Calculated properties

- Hf3ZrSe4Te4, sheet: DFT (PBE) ⟨d$_{NN}$⟩ 2.754 Å, out-of-plane distance between the outermost atoms 3.365 Å, a-axis lattice constant 7.727 Å, average distance between Hf and its 6 nearest neighbours 2.792 Å, average distance between Zr and its 6 nearest neighbours 2.811 Å
- MoN$_{2}$V (space group P$\bar{3}$m1), neutral vanadium-on-Mo antisite, 36 atoms per supercell, pure elements as reference: DFT-LDA (remark: doubtful: it includes the strain energy of another functional's geometry) defect formation enthalpy ΔH$_{f}$ -1.07 eV
- GeSe$_{2}$(110) surface (space group I$\bar{4}$2d), 15.0 Å thin film: DFT (PBE) EA 4.72 eV
- N$_{4}$SiSnZn$_{2}$ (space group Pc): DFT (PBE) D$_{calc}$ 5.697 g/cc, ⟨d$_{NN}$⟩ 1.902 Å, a-axis lattice constant 5.309 Å, lattice parameter b 6.594 Å, length of lattice vector c 5.554 Å, conventional unit-cell parameter β 90.13 degrees